IrPt (space group R-3m); LDA; density of states within about 0.2 eV of the Fermi level 1.266 states/eV per atom; mean Fermi velocity 5.028 10⁵ m/s
Pt2GeSi (space group Pmc21), -0.75% biaxial strain in the (001) plane; PBEsol; density of states within about 0.2 eV of the Fermi level 0.253 states/eV per atom
WTiN2 (space group P-3m1), on the lattice of WMoN2; PBE; density of states within about 0.2 eV of the Fermi level 0.211 states/eV per atom; mean Fermi velocity 4.088 10⁵ m/s
NiInCu (space group I4mm), at 3 GPa; r²SCAN+rVV10; density of states within about 0.2 eV of the Fermi level 0.456 states/eV per atom; mean Fermi velocity 7.250 10⁵ m/s